Calculated properties

| compound | symmetry | system | theory | remark | result |
|---|---|---|---|---|---|
| intermetallic CaCuIn2(010) | Cmcm | 10.6 Å thick layer | PBEsol | - | density of states within about 0.2 eV of the Fermi level 0.369 states/eV per atom |
| Y2Al3Si2 (yttrium aluminum silicide) | C2/m | (001) face, 12.9 Å thick layer | LDA | - | density of states within about 0.2 eV of the Fermi level 0.429 states/eV per atom |
| PtNiO2 (platinum nickel oxide) | R-3m | (11-20) face, 5.7 Å thick layer | HSE06 | not the ground state | density of states within about 0.2 eV of the Fermi level 0.117 states/eV per atom; spin polarisation near the Fermi level 98.62 %; largest spin moment on one atom 1.521 μB |
| intermetallic MgTi2Mo | - | slab model of the (110) surface, with a thickness of about 9 Å, orientation given in the ordered crystal's own axes | MGGAC | - | density of states within about 0.2 eV of the Fermi level 1.113 states/eV per atom |